{"compound": "F-doped cubic SrTiO3 (Pm-3m) with 2.08% of the O sites substituted (1.0×10²¹ cm⁻³)", "system": "periodic array of neutral dopants, at the undoped r2SCAN lattice, site symmetry 4/mmm", "method": "r2SCAN", "remark": "not checked against measurements; forms that distort the whole host were lower", "mean F nearest-neighbour bond length [Å]": 2.095, "F displacement from the substitutional site [Å]": 0.00, "average bond length of the replaced host atom before doping [Å]": 1.953}